formula & space group & case & functional & average nearest-neighbour interatomic distance [angstrom] & minimum first-shell distance around Mg [angstrom] & maximum first-shell bond length around magnesium [angstrom] \\
\hline
ordered Mg₀.₃₇₅Cd₀.₁₂₅Zn₀.₅O & Pm & +3% biaxial strain in (001), no Poisson relaxation & DFT (PBE) & 2.039 & 1.973 & 2.073 \\